{"formula": "HfZrGeSiO8", "sg": "I-4", "case": "+0.75% [100] uniaxial strain", "xc": "DFT-PBE", "remark": "doubtful", "electron effective mass m* [mₑ]": 1.56}
{"formula": "FeNi3B3", "sg": "Cc", "case": "-0.8% biaxial strain in the (001) plane", "xc": "DFT-PBE", "a [angstrom]": 6.322, "b [angstrom]": 4.876, "lattice parameter c [angstrom]": 7.846, "ρ_calc [g/cc]": 7.413, "average nearest-neighbor distance [angstrom]": 1.982, "min. Fe–1NN distance [angstrom]": 2.041}